Within r²SCAN-D4//ωB97X-D3(BJ), the gas-phase dissociative electron attachment e⁻ + Ru(PF3)4 → Ru(PF3)3⁻ + PF3 (remark: not checked against measurements) is found to have a thermochemical threshold energy at 0 K of -0.65 eV.
Within transition-state theory on r²SCAN+rVV10, the reaction Hf-O + H2O → Hf-OH + H-O of one molecule with one Hf-O bond in amorphous-phase HfSiO4 (one representative bond, d(Hf–O) = 2.07 Å, forming ∠Hf–O–Hf = 98° and 138°, attacked Hf bound to 6 O, leaving O to 3 Hf) (remark: not checked against measurements; a learned potential made the glass; other bonds change too; the search is unsure in glasses with a metal; the attacked bond doesn't fully break; no tunnelling or back reaction) is found to have a log10 of the rate per bond in s⁻¹ (in equilibrium with the gas at 1 bar, 400 °C) of 2.8 and a log10 of the rate per bond in s⁻¹ (in equilibrium with the gas at 1 bar, 900 °C) of 4.3.